Calculations on TaNbO5 in Pmm2 (+2% biaxial strain in the (100) plane) with HSE06@PBE yield a calculated minimum direct energy gap of 4.488 eV.
With DFT-PBE, we obtain for Sc3AlO6 in No. 8 (lattice fixed to that of Ga3AlO6) a hole conductivity effective mass (directional harmonic mean) of 1.776 m0.
With PET-OMat-S+D3(BJ) (machine-learned potential), we obtain for AlB3N3P in No. 25 a lowest zone-center optical phonon frequency (negative if imaginary) of -63.84 cm⁻¹.
With rVV10, we obtain for MoReTe4 in No. 187 an electronic DOS g(E_F) of 0.654 states/eV per atom, a spin polarization near the Fermi level of 31.51 % and a maximum local spin moment of 0.399 Bohr magnetons.
Calculations on Ba2GaTaO6 in No. 225 with DFT-PBEsol (remark: doubtful) yield a hole conductivity effective mass (directional harmonic mean) of 1.258 m0.
Calculations on a sheet of ZnSnCl6 (lattice fixed to that of ZnGeCl6) with CHGNet 0.3.0 (machine-learned potential) (remark: without LO-TO splitting) yield a highest phonon wavenumber at q = 0 (without LO–TO splitting) of 277 cm⁻¹.
Calculations on Ba2TiSnO6 in P4/mmm (+2% biaxial strain in the (001) plane) with r²SCANh yield a calculated minimum direct energy gap of 3.200 eV.
Calculations on HfVMoC2 in No. 160 with PET-OMAD-S (machine-learned potential) yield a mean atomic volume of 11.8 A^3/atom.
With PET-OMat-S (machine-learned potential), we obtain for CuCd in No. 221 (+1.5% (001) biaxial strain) a lowest zone-center optical phonon frequency (negative if imaginary) of 147.7 cm⁻¹.
Calculations on InNbO4 in Cmmm (+3.6% biaxial strain in the (010) plane, other dimensions held) with DFT-PBEsol yield a mean nearest-neighbour distance of 2.051 angstrom, a shortest bond length from In to its first coordination sphere of 2.213 angstrom and a longest center-to-vertex distance in the In coordination polyhedron of 2.242 angstrom.
Calculations on a sheet of NbSe2 (ε_biax = -2.4% in plane) with DFT-PBE yield a lowest zone-center optical phonon frequency (negative if imaginary) of 127.8 cm⁻¹.
With Stillinger-Weber (force field), we obtain for Hg2Zn5S6Te in No. 160 (-1% (0001) biaxial strain) a mean atomic volume of 22.4 A^3/atom.